{"compound": "gold (Au)", "space_group": "Fm-3m", "system": "(001) facet, 10.3-Å-thick slab", "method": "r2SCAN meta-GGA", "average nearest-neighbor distance [Å]": 2.910, "film thickness (nucleus to nucleus) [Å]": 8.221, "shortest interatomic distance [Å]": 2.905}
{"compound": "1T-platinum diselenide", "space_group": "P-3m1", "system": "two-dimensional structure, 3-layer", "method": "PBE+D3(BJ)", "average nearest-neighbor distance [Å]": 2.521, "vertical distance between the top and bottom atoms [Å]": 12.41, "mean interlayer spacing ⟨d⟩ [Å]": 4.897}
{"compound": "boron phosphide (BP)", "space_group": "P63/mmc", "system": "two-dimensional structure, 2-layer", "method": "rev-vdW-DF2", "average nearest-neighbor distance [Å]": 1.853, "vertical distance between the top and bottom atoms [Å]": 3.582, "mean interlayer spacing ⟨d⟩ [Å]": 3.580}
{"compound": "CoRuSi2", "system": "(001) thin film, roughly 9 Å in thickness, outermost Ru sites occupied by Ir", "method": "DFT (PBEsol)", "average nearest-neighbor distance [Å]": 2.330, "vertical distance between the top and bottom atoms [Å]": 7.462, "shortest interatomic distance between a substituted site and the remainder of the film [Å]": 2.358}
{"compound": "MnOTeZn(11-20) surface", "space_group": "P3m1", "system": "7.8-Å-thick slab", "method": "DFT (PBE)", "average nearest-neighbor distance [Å]": 2.126, "film thickness (nucleus to nucleus) [Å]": 7.369, "shortest interatomic distance [Å]": 1.922}
{"compound": "CdZnO2", "space_group": "R3m", "system": "(11-20) surface, 6.9 Å film", "method": "r2SCAN meta-GGA", "average nearest-neighbor distance [Å]": 1.963, "film thickness (nucleus to nucleus) [Å]": 5.454, "shortest interatomic distance [Å]": 1.861}
{"compound": "ordered KBeAs0.5P0.5(11-20) surface", "space_group": "P-6m2", "system": "5.7-Å-thick slab", "method": "DFT (PBEsol)", "average nearest-neighbor distance [Å]": 2.419, "film thickness (nucleus to nucleus) [Å]": 4.615, "shortest interatomic distance [Å]": 1.979}
{"compound": "δ-gallium selenide", "system": "two-dimensional structure, 1 ML", "method": "r2SCAN+D3(BJ)", "average nearest-neighbor distance [Å]": 2.446, "vertical distance between the top and bottom atoms [Å]": 4.755, "cell parameter a [Å]": 3.752}
{"compound": "indium (In)", "space_group": "Fm-3m", "system": "(311) facet, 10.1-Å-thick slab", "method": "DFT (PBE)", "average nearest-neighbor distance [Å]": 3.201, "film thickness (nucleus to nucleus) [Å]": 8.333, "shortest interatomic distance [Å]": 3.195}
{"compound": "SrCd", "space_group": "Pm-3m", "system": "(110) surface, 14.0 Å film", "method": "r2SCAN meta-GGA", "average nearest-neighbor distance [Å]": 3.426, "film thickness (nucleus to nucleus) [Å]": 11.57, "shortest interatomic distance [Å]": 3.368}
{"compound": "TaP", "space_group": "P-6m2", "system": "(11-20) surface, 11.5 Å film", "method": "DFT (PBEsol)", "average nearest-neighbor distance [Å]": 2.488, "film thickness (nucleus to nucleus) [Å]": 9.963, "shortest interatomic distance [Å]": 2.448}
{"compound": "LaNiBN", "space_group": "P4/nmm", "system": "(100) surface, 3.8 Å film", "method": "DFT (PBE)", "average nearest-neighbor distance [Å]": 1.835, "film thickness (nucleus to nucleus) [Å]": 1.881, "shortest interatomic distance [Å]": 1.426}
{"compound": "Cd2IP(11-20) surface", "space_group": "R3m", "system": "6.5-Å-thick slab", "method": "DFT (PBEsol)", "average nearest-neighbor distance [Å]": 2.544, "film thickness (nucleus to nucleus) [Å]": 4.845, "shortest interatomic distance [Å]": 2.422}
{"compound": "LaRuSi3(100) surface", "space_group": "I4mm", "system": "4.3-Å-thick slab", "method": "DFT (PBE)", "average nearest-neighbor distance [Å]": 2.543, "film thickness (nucleus to nucleus) [Å]": 2.323, "shortest interatomic distance [Å]": 2.383}
{"compound": "GeSSn2Te2(11-20) surface", "space_group": "P3m1", "system": "8.4-Å-thick slab", "method": "DFT (PBEsol)", "average nearest-neighbor distance [Å]": 2.702, "film thickness (nucleus to nucleus) [Å]": 6.668, "shortest interatomic distance [Å]": 2.425}
{"compound": "ZrSe2", "space_group": "P63/mmc", "system": "sheet, 5 layers", "method": "PBE+D3(BJ)", "average nearest-neighbor distance [Å]": 2.706, "vertical distance between the top and bottom atoms [Å]": 28.70, "mean interlayer spacing ⟨d⟩ [Å]": 6.328}